Simulation summary

We ran DD-PBE0 on HSE06 geometries on In on Ga's site next to Mg on Ga's site in wurtzite GaN in P63mc (charge 0, spin 1/2, about C1 symmetry, nucleus: In with 4 N at 2.07 to 2.13 Å, part of the defect, 4.6 Å from the atom with the most spin) (remark: may not be the lowest state of this charge; the cell is far too small for this state; sensitive to the k-mesh) and found that its ¹¹⁵In nuclear quadrupole coupling constant is -91.7 MHz and its integrated spin magnetization in the atom's Voronoi volume is -0.001 electrons. We ran r2SCAN on HSE06 geometries on a nearest-neighbor Zn(In)–F(O) pair in cubic In2O3 (charge +1, spin 1/2, on the In site with 6 O at a mean 2.19 Å, about C1 symmetry, nucleus: In with 6 O at 2.12 to 2.39 Å, 4.78 Å from the atom with the most spin) and found that its ¹¹⁵In nuclear quadrupole coupling constant is -106 MHz and its integrated spin magnetization in the atom's Voronoi volume is -0.003 electrons. We ran DD-PBE0 on HSE06 geometries on a nearest-neighbor V(Ga)–W(In) pair in Ga1 In1 O4 Zn1 in P2/m (Ga and Zn ordered in rows, charge -1, spin 1/2, on the In site with 6 O at a mean 2.19 Å, about C1 symmetry, nucleus: In with 6 O at 2.13 to 2.31 Å, 3.34 Å from the atom with the most spin) (remark: sensitive to the k-mesh) and found that its ¹¹⁵In nuclear quadrupole coupling constant is 249 MHz and its integrated spin magnetization in the atom's Voronoi volume is 0.015 electrons. When a nearest-neighbor In(Ga)–Ca(Ga) pair in monoclinic Ga2O3 (charge 0, spin 1/2, on the Ga site with 6 O at a mean 2.00 Å and the Ga site with 6 O at a mean 2.00 Å, about C1 symmetry, nucleus: In with 6 O at 2.08 to 2.21 Å, part of the defect, 5.03 Å from the atom with the most spin) is calculated with r2SCAN on HSE06 geometries, the ¹¹⁵In nuclear quadrupole coupling constant is 132 MHz and the integrated spin magnetization in the atom's Voronoi volume is 0.000 electrons.